Calculated properties

vdW-DF2 predicts that atomic O adsorbed on Pt(111), with a quarter layer of O in fcc hollows (2×2) (adsorbate loading of 0.94 per nm²) (remark: not checked against measurements) has an electronic adsorption energy ΔE$_{ads}$, exothermic negative of -3.57 eV and an adsorption energy relative to ½ O$_2$ of -0.87 eV. r²SCAN+rVV10 gives C$_2$H$_2$/Si(100)-(2×1)-H (one H bonded to each dimer atom) (non-dissociative adsorption, θ = 0.85 nm⁻²) (remark: not checked against measurements; at best metastable, as a reacted form is lower in r2SCAN+rVV10) an electronic adsorption energy ΔE$_{ads}$, exothermic negative of -0.13 eV. rev-vdW-DF2 predicts that adsorbed AlCl2F on the Al-terminated γ-TiAl(110) surface (remark: this method missed its lab check) has an adsorbate binding energy (negative = attractive) of -2.12 eV and an E$_{form}$ using solid Al and HCl, HF and H$_2$ gases as references of -5.37 eV. RPBE//rev-vdW-DF2 gives adsorbed PF$_3$ on Mo(110) with preadsorbed O at 6.8 atoms/nm² (supercell area of 1.75 nm²) (remark: the same calculation in rev-vdW-DF2 missed its lab check on clean surfaces) an adsorbate binding energy (negative = attractive) of -0.76 eV. rev-vdW-DF2//r²SCAN+rVV10 predicts that TiCl4 adsorbed on chlorinated α-Al2O3(0001), with 5.1 terminal Cl and 5.1 bridging OH per nm² (non-dissociative adsorption, θ = 0.73 nm⁻²) (remark: not checked against measurements) has an electronic adsorption energy ΔE$_{ads}$, exothermic negative of -0.22 eV. r²SCAN+rVV10 gives SiMe2(NMe2)2 adsorbed on hydroxylated anatase TiO2(001), with 4.7 terminal OH per nm² (coverage 0.78 per nm², intact) (remark: not checked against measurements; the real surface's reconstruction is left out; at best metastable, as a reacted form is lower in r2SCAN+rVV10) an electronic adsorption energy ΔE$_{ads}$, exothermic negative of -0.97 eV. vdW-DF2 gives BiCl$_3$ adsorbate on the clean (111) surface of copper (non-dissociative adsorption, θ = 1.14 nm⁻²) (remark: the same calculation in r2SCAN+rVV10 missed its lab check; at best metastable, as a reacted form is lower in r2SCAN+rVV10) an electronic adsorption energy ΔE$_{ads}$, exothermic negative of -0.42 eV. RPBE-D3//r²SCAN+rVV10 predicts that Sn(NMe2)4 adsorbed on Si0.5Ge0.5(100)-(2×1), with one Cl on each dimer atom (non-dissociative adsorption, θ = 0.82 nm⁻²) (remark: not checked against measurements; the gap nearly closes, so it's sensitive to the cell and method; one random arrangement of the alloy) has an electronic adsorption energy ΔE$_{ads}$, exothermic negative of -0.56 eV. rev-vdW-DF2 predicts that Pt(acac)2 adsorbed on Si-terminated PtSi(011) (axes b < a < c) (acac: acetylacetonate) (remark: this method missed its lab check) has an adsorbate binding energy (negative = attractive) of -2.11 eV and an E$_{form}$ using solid Pt and CH$_4$, H$_2$O and H$_2$ gases as references of 10.14 eV. ωB97M-V//r²SCAN+rVV10 gives amorphous SiO$_2$ bearing 4.1 OH per nm², with adsorbed NO (non-dissociative adsorption, θ = 0.69 nm⁻²) (remark: the same calculation in r2SCAN+rVV10 missed its lab check; one small patch, and a learned potential made the glass; the surface is metastable, as it has a lower form) an electronic adsorption energy ΔE$_{ads}$, exothermic negative of -0.26 eV. RPBE//rev-vdW-DF2 predicts that cyclo[CH$_2$CH$_2$CH$_2$CH$_2$CH$_2$CH$_2$CH$_2$CH$_2$] on Al-terminated θ-CuAl$_2$(001) (remark: the same calculation in rev-vdW-DF2 missed its lab check) has an adsorbate binding energy (negative = attractive) of 0.23 eV and a formation energy referenced to gas-phase CH$_4$ and H$_2$ of 7.03 eV. RPBE-D3//r²SCAN+rVV10 predicts that TiCl$_4$ on GaN(10$\bar{1}$0) with every surface Ga bonded to one F and every surface N bonded to one H (non-dissociative adsorption, θ = 1.01 nm⁻²) (remark: not checked against measurements; at best metastable, as a reacted form is lower in r2SCAN+rVV10) has an electronic adsorption energy ΔE$_{ads}$, exothermic negative of -0.76 eV. rev-vdW-DF2 gives N2 adsorbed on Sc/Si-terminated ScSi(010) (axes c < a < b) (remark: this method missed its lab check) an adsorbate binding energy (negative = attractive) of -0.76 eV and a formation energy referenced to gas-phase NH$_3$ and H$_2$ of 0.92 eV. rev-vdW-DF2//r²SCAN+rVV10 predicts that InCp adsorbed on bare β-Ga2O3(010) (non-dissociative adsorption, θ = 0.73 nm⁻²) (remark: not checked against measurements; partly dissociated, with a bond stretched by over 18%; the surface is metastable, as it has a lower form) has an electronic adsorption energy ΔE$_{ads}$, exothermic negative of -2.14 eV. r²SCAN+rVV10 gives TiI4-adsorbed hydroxylated m-HfO2 (-111) surface, 2.3 bridging and 2.3 terminal OH groups/nm² (undissociated, 0.76 molecules/nm²) (remark: not checked against measurements; a bond of the surface opens) an electronic adsorption energy ΔE$_{ads}$, exothermic negative of -2.54 eV. rev-vdW-DF2 predicts that HMe-amd adsorbed on Al/Ir-terminated IrAl(110) (HMe-amd: N,N'-dimethylacetamidine) (remark: this method missed its lab check) has an adsorbate binding energy (negative = attractive) of -1.66 eV and a ΔE$_{form}$ with CH$_4$, NH$_3$ and H$_2$ gases as the energy reference of 2.88 eV.